## ordered Sc0.75Al0.25N(010) in P2_1/m, no. 11, 7.7 Å thick layer
PBEsol results
mean distance to the nearest neighbour: 2.043 Å
distance between the film's outermost nuclei: 6.218 Å
shortest distance between two atoms: 1.880 Å

## Ga2AlNAs2 in Imm2, (010) surface, 3.8 Å film
PBE results
mean distance to the nearest neighbour: 2.156 Å
distance between the film's outermost nuclei: 3.701 Å
shortest distance between two atoms: 1.883 Å

## β-Ge3N4(0001) in P6_3/m, no. 176, 6.1 Å thick layer
LDA results
mean distance to the nearest neighbour: 1.769 Å
distance between the film's outermost nuclei: 5.203 Å
shortest distance between two atoms: 1.720 Å

## Pd2GeSi in Pmn21, (100) surface, 3.5 Å film
PBEsol results
mean distance to the nearest neighbour: 2.328 Å
distance between the film's outermost nuclei: 2.412 Å
shortest distance between two atoms: 2.269 Å

## ordered Ba0.5Sr0.5O2(100) in Pmn2_1, no. 31, 10.1 Å thick layer
PBEsol results
mean distance to the nearest neighbour: 1.847 Å
distance between the film's outermost nuclei: 7.710 Å
shortest distance between two atoms: 1.486 Å

## TaVC2(110) in P4/mmm, no. 123, 10.8 Å thick layer
PBEsol results
mean distance to the nearest neighbour: 2.086 Å
distance between the film's outermost nuclei: 8.719 Å
shortest distance between two atoms: 1.965 Å

## HgTe(100) in I-4m2, no. 119, 8.8 Å thick layer
PBEsol results
mean distance to the nearest neighbour: 2.971 Å
distance between the film's outermost nuclei: 6.196 Å
shortest distance between two atoms: 2.940 Å

## Bi2Te3-type In2Te3 in R-3m, sheet, 3 layers
PBE+D3(BJ) results
mean distance to the nearest neighbour: 2.941 Å
height between the outermost atoms: 25.78 Å
mean spacing of the layers: 9.436 Å